Relaxed structures from a DFT study of interstitial N at the coincidence interface of B20 CoSi(001) with O-terminated α-quartz SiO2(0001)

They can include metastable forms and reference structures, such as a clean host or a free molecule. Learned potentials proposed many of the starting structures, and made any amorphous part.

A slab (Co81NO84Si116, net moment 17 μB), relaxed in r2SCAN with the first 53 atoms held:
282
Lattice="8.7644 0 0 -4.3822 17.5288 0 0 0 35.24" pbc="T T F"
Si 1.779 1.91 15.223
Si 1.935 6.838 15.227
Si 5.923 9.866 15.174
Si 1.665 12.05 15.224
Si -2.712 14.77 15.237
Si 5.79 0.029 15.268
Si 5.902 5.007 15.296
O 5.599 11.293 15.894
O 2.257 5.487 15.989
O 2.32 0.68 16.086
O -2.026 13.551 16.119
O 5.605 1.396 16.151
O 0.958 2.953 16.174
O -3.425 15.816 16.23
O 1.158 16.252 16.186
O 5.63 6.295 16.271
O 6.083 8.739 16.335
O 1.351 13.187 16.349
O 1.503 8 16.36
O 1.635 10.843 16.373
O 6.093 3.86 16.478
Si -2.283 12.115 17.011
Si 5.41 2.585 17.376
Si 5.689 7.503 17.513
Co 2.191 9.478 17.699
Si 1.246 11.928 17.727
Si 1.324 3.064 17.773
Si 1.353 16.142 17.834
Si -3.097 16.15 17.826
Co 2.169 0.791 17.932
Co 6.529 5.221 17.875
Co 2.159 5.287 17.875
Si 1.224 7.343 17.906
Co -2.199 9.685 18.043
Co 2.145 14.01 18.05
Co 6.538 0.801 18.093
Co -2.212 14.024 18.121
Si -0.047 0.686 18.599
Si -0.047 5.081 18.567
Si -0.059 9.455 18.641
Si 4.325 13.792 18.649
Co 3.506 2.916 18.703
Si 4.292 5.077 18.677
Si 4.324 9.534 18.676
Co -0.844 11.763 18.687
Si 4.316 0.619 18.761
Co 7.871 2.94 18.836
Co -0.959 7.318 18.767
Co 3.523 7.393 18.766
Si -0.055 13.936 18.759
Co 3.342 11.687 18.855
Co -0.933 16.084 18.909
Co 3.48 16.097 18.883
O 3.843 3.487 6.537
O -0.763 5.771 6.503
O 3.689 8.125 6.609
O -0.453 11.113 6.557
O -0.419 16.073 6.572
O 7.139 1.26 6.729
O 3.518 12.846 6.783
O 6.396 2.259 7.749
O 1.089 4.449 7.744
O 1.15 9.533 7.785
O 1.086 14.439 7.923
O 2.407 15.053 7.933
O 2.387 5.025 8.041
Si -0.183 5.53 7.991
Si 3.531 3.781 8.1
Si 3.531 8.796 8.07
O 2.456 10.094 8.082
Si -0.074 10.656 8.056
Si 3.468 13.756 8.113
Si -0.099 15.62 8.084
Si 7.65 1.359 8.265
O 4.854 14.469 8.532
O 0.3 1.996 8.611
O 4.866 9.464 8.675
O 0.429 6.81 8.756
O -1.313 9.948 8.803
O -1.332 14.914 8.844
O 2.893 2.528 8.911
O 4.757 4.415 8.935
O 7.415 4.904 8.92
O 0.469 11.814 9.039
O 0.45 16.805 9.04
O 3.003 7.637 9.07
O 7.362 0.178 9.312
O 2.985 12.823 9.345
Si 6.143 9.564 9.648
Si -2.712 14.599 9.602
Si 1.507 2.202 9.67
Si 6.116 4.524 9.794
Si 1.613 7.201 9.77
Si 1.658 12.228 10.036
Si 1.663 17.11 10.047
O 6.436 8.154 10.388
O -2.513 13.226 10.436
O 1.637 0.849 10.521
O 6.43 3.106 10.525
O 1.102 8.467 10.637
O 1.169 3.42 10.676
O -3.089 15.761 10.657
O 1.897 5.984 10.794
O 5.812 10.657 10.8
O 2.12 15.774 10.827
O 5.872 5.641 10.946
O 2.117 10.941 10.9
O 5.527 0.69 11.109
O 1.067 13.344 11.058
Si -2.835 12.09 11.518
Si -2.982 17.124 11.494
Si 1.474 4.677 11.625
Si 6.089 7.113 11.56
Si 1.508 9.65 11.631
Si 5.981 2.112 11.722
Si 1.545 14.667 11.844
O 4.738 7.593 12.315
O 4.555 12.427 12.311
O 0.133 10.045 12.376
O 4.412 17.273 12.368
O 4.738 2.746 12.52
O 0.107 4.934 12.455
O -1.688 17.08 12.459
O 2.697 4.41 12.641
O -1.653 12.006 12.639
O 0.276 15.271 12.623
O 7.242 1.889 12.716
O -1.479 7.049 12.665
O 2.624 9.182 12.694
O 2.721 14.287 12.89
Si 8.183 0.792 13.449
Si 3.842 8.4 13.371
Si -0.636 11.01 13.387
Si -0.649 16.326 13.415
Si 3.782 3.594 13.49
Si -0.536 6.006 13.468
Si 3.833 13.281 13.467
O 0.699 1.52 14.086
O 0.284 17.456 14.11
O 0.655 6.79 14.223
O 4.75 9.491 14.163
O 0.442 11.906 14.204
O 4.72 4.652 14.303
O 4.941 14.136 14.267
O -1.427 10.051 14.434
O 3.052 2.634 14.54
O 3.241 7.378 14.455
O 3.068 12.244 14.478
O -1.495 15.453 14.474
O 7.267 0.054 14.585
O 7.304 5.209 14.551
Co 1.255 2.035 20.019
Si 6.487 4.25 20.013
Si 2.152 4.279 20.019
Co 5.627 6.391 20.03
Si 2.133 8.649 20.035
Co 1.225 10.76 19.985
Co 5.628 2.054 20.08
Co 1.27 6.402 20.054
Si 6.492 8.629 20.072
Co 5.623 10.805 20.115
Si -2.29 12.992 20.102
Si 2.106 13.036 20.119
Co -3.166 15.185 20.125
Si -2.28 17.41 20.115
Si 2.131 17.412 20.126
Co 1.236 15.187 20.173
Si 3.484 2.074 20.879
Si 7.881 2.07 20.901
Co 4.384 4.197 20.949
Si -0.877 6.443 20.86
Si 3.498 6.45 20.877
Si -0.912 10.823 20.857
Si 3.482 10.825 20.912
Co 0.028 4.188 20.964
Co 0.001 8.588 20.956
Co 4.393 8.579 20.972
Co 0 12.95 21.008
Co 4.353 12.955 21.031
Si -0.92 15.204 20.979
Si 3.487 15.201 20.951
Co 0.01 17.348 21.043
Co 4.377 17.351 21.035
Co 2.171 0.76 22.241
Co 2.194 5.119 22.22
Co 6.581 5.118 22.183
Co -2.221 9.501 22.234
Co 2.195 9.51 22.214
Co 6.574 0.766 22.265
Si 1.324 2.889 22.291
Si 5.684 2.892 22.291
Si 5.7 7.248 22.278
Si 1.323 7.259 22.261
Si 1.29 11.627 22.292
Si 5.687 11.643 22.329
Co -2.222 13.877 22.284
Co 2.178 13.884 22.295
Si -3.081 16.023 22.353
Si 1.28 16.026 22.377
Si -0.06 0.71 23.147
Co 3.459 2.945 23.146
Si -0.053 5.083 23.087
Si 4.329 5.08 23.092
Co -0.931 7.302 23.128
Co 3.464 7.305 23.144
Si 4.333 9.448 23.108
Si -0.083 9.454 23.07
Si 4.281 0.705 23.158
Co 7.807 2.954 23.156
Co -0.956 11.673 23.168
Co 3.425 11.728 23.184
Si -0.099 13.834 23.163
Si 4.312 13.835 23.182
Co -0.966 16.085 23.228
Co 3.405 16.086 23.203
Co 1.27 2.038 24.437
Co 5.64 2.017 24.428
Co 1.269 6.382 24.406
Co 5.658 6.374 24.42
Si 2.161 8.618 24.447
Co 1.252 10.725 24.372
Si 2.151 4.25 24.49
Si 6.542 4.265 24.521
Si 6.528 8.612 24.501
Co 5.619 10.759 24.484
Co -3.159 15.121 24.49
Co 1.253 15.134 24.501
Si -2.257 12.987 24.569
Si 2.117 12.97 24.622
Si -2.276 17.379 24.611
Si 2.107 17.377 24.614
Si 3.456 10.779 25.246
Si 3.501 2.107 25.303
Si 7.904 2.081 25.313
Co 0.025 4.223 25.338
Co 4.415 4.231 25.34
Si 3.553 6.445 25.318
Si -0.845 6.456 25.314
Co 0.011 8.594 25.271
Co -0.053 13.007 25.34
Co 4.338 17.427 25.313
Co 4.412 8.568 25.36
Si -0.82 10.824 25.358
Si -0.909 15.196 25.39
Si 3.502 15.274 25.387
Co -0.047 17.395 25.37
Co 4.399 12.873 25.509
Co 6.568 0.841 26.647
Co 2.21 5.155 26.587
Co 6.607 5.187 26.618
Si 1.346 7.347 26.607
Co -2.162 9.459 26.601
Co 2.246 9.458 26.556
Co 2.245 0.848 26.678
Co -2.178 13.807 26.743
Co 1.23 11.557 26.772
Co 2.331 13.883 26.753
Si 1.32 2.95 26.883
Si 5.717 3.022 26.92
Co -3.127 16.16 26.913
Si 5.708 7.281 26.958
Si 5.751 11.583 27.05
Co 0.988 16.028 27.078
Co 7.897 2.95 27.449
Si 0.017 0.773 27.453
Si 4.464 0.928 27.469
Co 3.522 3.028 27.463
Si 4.365 5.164 27.524
Co -0.776 7.348 27.503
Co 3.436 7.29 27.507
Si 0.003 9.506 27.475
Si 3.229 11.914 27.477
Si 0.078 13.806 27.511
Si 4.486 14.301 27.468
Co 3.241 16.294 27.469
Si -0.044 5.056 27.592
Si 4.372 9.358 27.58
Co -0.87 11.7 27.564
Si -1.114 16.354 27.627
N 4.516 11.03 28.238
Si 1.536 6.409 28.738
Si 2.017 14.962 28.879

A slab (Co81O84Si116, net moment 17.4 μB), relaxed in r2SCAN with the first 53 atoms held:
281
Lattice="8.7644 0 0 -4.3822 17.5288 0 0 0 35.24" pbc="T T F"
Si 1.779 1.91 15.223
Si 1.935 6.838 15.227
Si 5.923 9.866 15.174
Si 1.665 12.05 15.224
Si -2.712 14.77 15.237
Si 5.79 0.029 15.268
Si 5.902 5.007 15.296
O 5.599 11.293 15.894
O 2.257 5.487 15.989
O 2.32 0.68 16.086
O -2.026 13.551 16.119
O 5.605 1.396 16.151
O 0.958 2.953 16.174
O -3.425 15.816 16.23
O 1.158 16.252 16.186
O 5.63 6.295 16.271
O 6.083 8.739 16.335
O 1.351 13.187 16.349
O 1.503 8 16.36
O 1.635 10.843 16.373
O 6.093 3.86 16.478
Si -2.283 12.115 17.011
Si 5.41 2.585 17.376
Si 5.689 7.503 17.513
Co 2.191 9.478 17.699
Si 1.246 11.928 17.727
Si 1.324 3.064 17.773
Si 1.353 16.142 17.834
Si -3.097 16.15 17.826
Co 2.169 0.791 17.932
Co 6.529 5.221 17.875
Co 2.159 5.287 17.875
Si 1.224 7.343 17.906
Co -2.199 9.685 18.043
Co 2.145 14.01 18.05
Co 6.538 0.801 18.093
Co -2.212 14.024 18.121
Si -0.047 0.686 18.599
Si -0.047 5.081 18.567
Si -0.059 9.455 18.641
Si 4.325 13.792 18.649
Co 3.506 2.916 18.703
Si 4.292 5.077 18.677
Si 4.324 9.534 18.676
Co -0.844 11.763 18.687
Si 4.316 0.619 18.761
Co 7.871 2.94 18.836
Co -0.959 7.318 18.767
Co 3.523 7.393 18.766
Si -0.055 13.936 18.759
Co 3.342 11.687 18.855
Co -0.933 16.084 18.909
Co 3.48 16.097 18.883
O 3.845 3.488 6.54
O -0.763 5.766 6.508
O 3.687 8.12 6.615
O -0.452 11.104 6.558
O -0.421 16.072 6.577
O 7.14 1.27 6.735
O 3.517 12.853 6.784
O 6.396 2.264 7.757
O 1.09 4.45 7.758
O 1.151 9.532 7.795
O 1.085 14.443 7.931
O 2.406 15.056 7.937
O 2.391 5.03 8.035
Si -0.181 5.535 7.995
Si 3.534 3.786 8.102
Si 3.534 8.798 8.073
O 2.459 10.097 8.08
Si -0.072 10.658 8.06
Si 3.468 13.759 8.116
Si -0.1 15.625 8.09
Si 7.65 1.366 8.271
O 4.854 14.474 8.536
O 0.3 2.003 8.617
O 4.872 9.467 8.672
O 0.435 6.819 8.751
O -1.309 9.954 8.815
O 2.895 2.536 8.917
O 4.762 4.42 8.934
O 7.419 4.914 8.931
O -1.334 14.922 8.851
O 0.471 11.821 9.036
O 0.451 16.809 9.043
O 3.007 7.644 9.081
O 7.365 0.18 9.315
O 2.988 12.825 9.347
Si -2.714 14.598 9.607
Si 1.511 2.199 9.674
Si 6.144 9.565 9.652
Si 6.118 4.529 9.798
Si 1.616 7.199 9.772
Si 1.659 12.228 10.036
Si 1.665 17.113 10.049
O 6.434 8.153 10.389
O -2.512 13.22 10.432
O 1.645 0.834 10.504
O 6.433 3.11 10.527
O 1.174 3.401 10.7
O 1.102 8.454 10.653
O -3.093 15.75 10.673
O 1.898 5.969 10.779
O 5.807 10.654 10.807
O 2.12 15.776 10.828
O 2.115 10.934 10.892
O 5.867 5.642 10.953
O 5.53 0.694 11.112
O 1.071 13.341 11.063
Si -2.839 12.09 11.519
Si -2.985 17.124 11.494
Si 1.47 4.675 11.628
Si 6.083 7.116 11.563
Si 1.505 9.65 11.634
Si 5.977 2.118 11.724
Si 1.543 14.669 11.845
O 4.729 7.6 12.309
O 4.549 12.434 12.307
O 0.098 4.944 12.446
O 0.127 10.052 12.37
O 4.405 17.289 12.359
O 4.726 2.755 12.508
O -1.697 17.086 12.467
O -1.66 12.009 12.645
O 0.269 15.275 12.615
O 7.23 1.899 12.728
O 2.687 4.424 12.657
O -1.489 7.055 12.674
O 2.617 9.191 12.706
O 2.716 14.292 12.897
Si 8.178 0.799 13.449
Si 3.837 8.404 13.372
Si -0.639 11.013 13.387
Si -0.651 16.327 13.415
Si 3.777 3.599 13.49
Si -0.54 6.011 13.469
Si 3.83 13.285 13.467
O 0.697 1.522 14.087
O 0.285 17.456 14.109
O 0.655 6.79 14.223
O 4.75 9.492 14.163
O 0.442 11.906 14.204
O 4.721 4.651 14.303
O 4.941 14.138 14.266
O -1.427 10.051 14.434
O 3.053 2.632 14.539
O 3.241 7.379 14.456
O 3.068 12.246 14.478
O -1.494 15.452 14.475
O 7.267 0.054 14.585
O 7.304 5.209 14.552
Co 1.255 2.04 20.015
Si 2.15 4.28 20.019
Si 6.487 4.251 20.014
Co 5.626 6.392 20.033
Si 2.132 8.648 20.04
Co 1.225 10.758 19.985
Co 5.627 2.056 20.078
Co 1.267 6.402 20.057
Si 6.492 8.628 20.076
Co 5.624 10.804 20.117
Si -2.287 12.989 20.101
Si 2.106 13.033 20.117
Co -3.165 15.181 20.124
Si -2.28 17.413 20.113
Si 2.132 17.413 20.124
Co 1.239 15.187 20.169
Si 3.481 2.075 20.877
Si 7.882 2.071 20.898
Co 4.382 4.198 20.95
Si -0.879 6.448 20.865
Si 3.495 6.452 20.88
Si -0.911 10.82 20.861
Si 3.481 10.82 20.912
Si 3.489 15.202 20.948
Co 0.025 4.191 20.965
Co 0.002 8.59 20.963
Co 4.389 8.579 20.976
Co 0.004 12.944 21.006
Co 4.358 12.952 21.034
Si -0.915 15.203 20.975
Co 0.013 17.349 21.035
Co 4.378 17.351 21.03
Co 2.168 0.759 22.24
Co 2.187 5.122 22.221
Co 6.577 5.12 22.186
Co -2.219 9.499 22.238
Co 2.19 9.512 22.227
Co 6.576 0.766 22.261
Si 1.32 2.888 22.287
Si 5.682 2.892 22.288
Si 1.317 7.261 22.27
Si 5.697 7.25 22.285
Si 1.29 11.623 22.302
Si 5.694 11.642 22.331
Co -2.22 13.875 22.281
Co 2.186 13.879 22.286
Si -3.078 16.023 22.347
Si 1.29 16.027 22.366
Si -0.059 0.708 23.143
Si 4.279 0.708 23.142
Co 3.452 2.946 23.142
Si -0.057 5.087 23.09
Si 4.324 5.08 23.092
Co -0.934 7.309 23.141
Si 4.328 9.447 23.113
Si -0.083 9.457 23.086
Co 7.804 2.952 23.155
Co 3.453 7.306 23.151
Co -0.948 11.676 23.18
Co 3.428 11.717 23.183
Si -0.09 13.83 23.155
Si 4.317 13.838 23.18
Co -0.955 16.079 23.211
Co 3.413 16.089 23.205
Co 1.259 2.034 24.434
Co 5.635 2.014 24.421
Co 1.263 6.389 24.422
Co 5.652 6.37 24.428
Co 1.26 10.728 24.4
Si 2.14 4.247 24.485
Si 6.532 4.257 24.517
Si 2.158 8.628 24.479
Si 6.523 8.622 24.51
Co 5.611 10.764 24.48
Co -3.145 15.137 24.485
Co 1.263 15.13 24.483
Si -2.247 12.995 24.566
Si 2.116 12.953 24.597
Si -2.276 17.381 24.587
Si 2.108 17.375 24.602
Si 3.487 2.095 25.3
Si 7.896 2.074 25.313
Co 0.016 4.216 25.334
Co 4.402 4.218 25.339
Si 3.533 6.426 25.313
Si -0.851 6.453 25.32
Co 4.4 8.549 25.346
Co -0.01 8.615 25.309
Si 3.462 10.796 25.289
Co -0.057 17.406 25.339
Co 4.345 17.416 25.323
Si -0.821 10.835 25.37
Co 4.381 12.907 25.444
Co -0.025 13 25.354
Si -0.874 15.19 25.352
Si 3.526 15.275 25.398
Co 6.553 0.827 26.632
Co 2.19 5.131 26.591
Co 6.599 5.166 26.613
Si 1.334 7.352 26.624
Co -2.222 9.499 26.646
Co 2.283 9.482 26.632
Co 2.218 0.818 26.668
Co -2.161 13.871 26.71
Co 2.267 13.909 26.665
Si 1.302 2.929 26.88
Si 5.699 2.999 26.916
Si 5.696 7.239 26.923
Co 1.287 11.589 26.889
Si 5.689 11.643 26.921
Co 0.941 16.039 27.033
Co -3.228 16.143 26.995
Co 7.88 2.942 27.448
Si -0.022 0.762 27.469
Si 4.439 0.888 27.455
Co 3.505 2.998 27.461
Si 4.351 5.133 27.523
Co 3.421 7.247 27.491
Co -0.794 7.35 27.504
Si 4.391 9.3 27.536
Si -0.022 9.528 27.503
Co -0.93 11.707 27.537
Si 0.059 13.786 27.539
Si 4.44 14.208 27.513
Co 3.182 16.269 27.507
Si -0.058 5.047 27.579
Si 3.4 11.951 27.597
Si -1.167 16.305 27.579
Si 1.55 6.365 28.739
Si 1.887 14.94 28.846

A slab (Co81O84Si116, net moment 20.3 μB), relaxed in r2SCAN with the first 53 atoms held:
281
Lattice="8.7644 0 0 -4.3822 17.5288 0 0 0 35.24" pbc="T T F"
Si 1.779 1.91 15.223
Si 1.935 6.838 15.227
Si 5.923 9.866 15.174
Si 1.665 12.05 15.224
Si -2.712 14.77 15.237
Si 5.79 0.029 15.268
Si 5.902 5.007 15.296
O 5.599 11.293 15.894
O 2.257 5.487 15.989
O 2.32 0.68 16.086
O -2.026 13.551 16.119
O 5.605 1.396 16.151
O 0.958 2.953 16.174
O -3.425 15.816 16.23
O 1.158 16.252 16.186
O 5.63 6.295 16.271
O 6.083 8.739 16.335
O 1.351 13.187 16.349
O 1.503 8 16.36
O 1.635 10.843 16.373
O 6.093 3.86 16.478
Si -2.283 12.115 17.011
Si 5.41 2.585 17.376
Si 5.689 7.503 17.513
Co 2.191 9.478 17.699
Si 1.246 11.928 17.727
Si 1.324 3.064 17.773
Si 1.353 16.142 17.834
Si -3.097 16.15 17.826
Co 2.169 0.791 17.932
Co 6.529 5.221 17.875
Co 2.159 5.287 17.875
Si 1.224 7.343 17.906
Co -2.199 9.685 18.043
Co 2.145 14.01 18.05
Co 6.538 0.801 18.093
Co -2.212 14.024 18.121
Si -0.047 0.686 18.599
Si -0.047 5.081 18.567
Si -0.059 9.455 18.641
Si 4.325 13.792 18.649
Co 3.506 2.916 18.703
Si 4.292 5.077 18.677
Si 4.324 9.534 18.676
Co -0.844 11.763 18.687
Si 4.316 0.619 18.761
Co 7.871 2.94 18.836
Co -0.959 7.318 18.767
Co 3.523 7.393 18.766
Si -0.055 13.936 18.759
Co 3.342 11.687 18.855
Co -0.933 16.084 18.909
Co 3.48 16.097 18.883
O 3.847 3.486 6.539
O -0.762 5.765 6.506
O 3.691 8.129 6.612
O -0.451 11.111 6.557
O -0.422 16.077 6.576
O 7.139 1.267 6.733
O 3.518 12.852 6.785
O 6.396 2.264 7.755
O 1.09 4.449 7.755
O 1.149 9.534 7.791
O 1.084 14.444 7.926
O 2.405 15.056 7.937
O 2.391 5.03 8.033
Si -0.182 5.533 7.994
Si 3.534 3.786 8.101
Si 3.532 8.801 8.072
O 2.456 10.098 8.08
Si -0.074 10.659 8.058
Si 3.466 13.759 8.116
Si -0.1 15.626 8.089
Si 7.65 1.364 8.269
O 4.853 14.473 8.537
O 0.301 2 8.616
O 4.866 9.471 8.678
O 0.433 6.816 8.753
O -1.313 9.951 8.807
O -1.334 14.92 8.849
O 2.895 2.537 8.917
O 4.761 4.421 8.934
O 7.419 4.91 8.929
O 0.467 11.818 9.04
O 0.449 16.809 9.044
O 3.005 7.643 9.075
O 7.363 0.18 9.314
O 2.984 12.824 9.346
Si -2.714 14.6 9.607
Si 1.509 2.2 9.673
Si 6.143 9.566 9.651
Si 6.117 4.528 9.798
Si 1.616 7.199 9.771
Si 1.658 12.227 10.037
Si 1.664 17.112 10.05
O 6.434 8.154 10.388
O -2.511 13.224 10.435
O 1.645 0.839 10.509
O 6.43 3.109 10.527
O 1.17 3.406 10.695
O 1.103 8.454 10.652
O -3.093 15.755 10.669
O 1.902 5.971 10.78
O 5.813 10.657 10.806
O 2.12 15.774 10.826
O 2.116 10.934 10.894
O 5.869 5.643 10.952
O 5.531 0.691 11.115
O 1.07 13.34 11.064
Si -2.838 12.092 11.52
Si -2.985 17.126 11.494
Si 1.471 4.676 11.627
Si 6.083 7.117 11.562
Si 1.505 9.649 11.634
Si 5.977 2.117 11.724
Si 1.543 14.668 11.845
O 4.728 7.601 12.308
O 4.55 12.433 12.308
O 0.099 4.947 12.446
O 0.126 10.052 12.369
O 4.405 17.287 12.361
O 4.726 2.752 12.51
O -1.696 17.084 12.467
O -1.659 12.011 12.646
O 0.27 15.274 12.616
O 7.232 1.899 12.727
O 2.687 4.42 12.655
O -1.49 7.056 12.674
O 2.615 9.19 12.707
O 2.718 14.292 12.895
Si 8.178 0.799 13.449
Si 3.837 8.404 13.372
Si -0.639 11.013 13.387
Si -0.651 16.327 13.415
Si 3.777 3.598 13.491
Si -0.54 6.012 13.468
Si 3.831 13.284 13.467
O 0.698 1.523 14.086
O 0.285 17.456 14.109
O 0.655 6.791 14.223
O 4.75 9.492 14.162
O 0.442 11.906 14.204
O 4.721 4.652 14.302
O 4.941 14.138 14.266
O -1.427 10.051 14.434
O 3.054 2.633 14.541
O 3.242 7.378 14.456
O 3.068 12.246 14.478
O -1.493 15.451 14.476
O 7.267 0.054 14.585
O 7.304 5.21 14.552
Co 1.254 2.035 20.022
Si 2.15 4.282 20.018
Si 6.486 4.255 20.011
Co 5.625 6.397 20.034
Si 2.132 8.648 20.038
Co 1.223 10.756 19.991
Co 5.626 2.054 20.075
Co 1.267 6.405 20.055
Si 6.492 8.629 20.078
Co 5.622 10.802 20.121
Si -2.29 12.987 20.102
Si 2.107 13.034 20.119
Co -3.166 15.179 20.122
Si -2.282 17.409 20.105
Si 2.135 17.414 20.122
Co 1.24 15.189 20.169
Si 3.484 2.082 20.873
Si 7.881 2.075 20.898
Co 4.382 4.201 20.945
Si -0.881 6.45 20.865
Si 3.494 6.452 20.879
Si -0.914 10.82 20.864
Si 3.48 10.823 20.916
Si 3.49 15.199 20.947
Co 0.025 4.194 20.962
Co 0.005 8.592 20.971
Co 4.385 8.582 20.982
Co 0.004 12.945 21.005
Co 4.355 12.949 21.042
Si -0.916 15.197 20.971
Co 0.008 17.347 21.039
Co 4.384 17.354 21.026
Co 2.182 0.755 22.228
Co 2.189 5.118 22.219
Co 6.574 5.122 22.183
Co -2.226 9.498 22.243
Co 2.187 9.517 22.232
Co 6.574 0.77 22.253
Si 1.32 2.893 22.289
Si 5.681 2.896 22.285
Si 1.312 7.253 22.268
Si 5.697 7.254 22.29
Si 1.29 11.628 22.308
Si 5.684 11.637 22.34
Co -2.218 13.877 22.281
Co 2.186 13.882 22.293
Si -3.081 16.018 22.342
Si 1.299 16.032 22.36
Si -0.064 0.714 23.134
Si 4.296 0.718 23.137
Co 3.459 2.939 23.142
Co 7.799 2.957 23.148
Si -0.063 5.086 23.086
Si 4.326 5.078 23.09
Co 3.456 7.3 23.145
Si 4.325 9.449 23.131
Si -0.092 9.459 23.094
Co -0.939 7.315 23.15
Co -0.953 11.663 23.17
Co 3.413 11.718 23.202
Si -0.089 13.822 23.153
Si 4.312 13.836 23.19
Co -0.952 16.113 23.216
Co 3.42 16.078 23.192
Co 1.264 2.034 24.423
Co 5.635 2.012 24.425
Co 1.255 6.374 24.414
Co 5.649 6.373 24.431
Co 1.272 10.721 24.408
Si 2.138 4.238 24.478
Si 6.532 4.26 24.52
Si 2.147 8.598 24.451
Si 6.522 8.63 24.535
Co 5.605 10.766 24.503
Co -3.143 15.142 24.481
Co 1.255 15.15 24.47
Si -2.258 12.987 24.555
Si -2.281 17.378 24.608
Si 2.125 17.387 24.579
Si 2.123 12.974 24.655
Si 3.491 2.091 25.302
Si 7.899 2.067 25.305
Co 0.009 4.213 25.327
Co 4.403 4.213 25.335
Si -0.858 6.45 25.326
Si 3.53 6.42 25.312
Co -0.014 8.62 25.319
Si 3.464 10.819 25.341
Co -0.051 13 25.314
Si -0.885 15.185 25.322
Co -0.029 17.373 25.347
Co 4.334 17.429 25.296
Co 4.405 8.54 25.371
Si -0.819 10.834 25.375
Si 3.542 15.296 25.408
Co 4.379 12.922 25.466
Co 6.535 0.832 26.627
Co 2.185 5.112 26.578
Co 6.591 5.165 26.62
Si 1.322 7.313 26.603
Co 2.257 9.428 26.561
Co 2.244 0.818 26.664
Co -2.226 9.521 26.683
Co -2.15 13.88 26.679
Co 2.317 13.984 26.712
Co 1.416 11.689 26.805
Si 1.304 2.92 26.862
Si 5.695 2.993 26.918
Si 5.704 11.655 26.941
Co -3.259 16.155 26.937
Si 5.688 7.251 26.963
Co 0.944 16.068 27.077
Si -0.021 0.753 27.45
Co 7.881 2.929 27.436
Si 0.091 13.86 27.439
Si 4.442 0.864 27.488
Co 3.505 2.987 27.463
Si 4.342 5.122 27.521
Co 3.412 7.229 27.484
Co -0.798 7.345 27.509
Si -0.003 9.526 27.549
Co -0.849 11.732 27.508
Si -0.063 5.032 27.581
Si 4.325 9.313 27.57
Si 4.517 14.225 27.567
Co 3.176 16.23 27.591
Si -1.209 16.272 27.561
Si 3.449 12.112 27.777
Si 1.518 6.36 28.733
Si 2.018 10.393 28.736
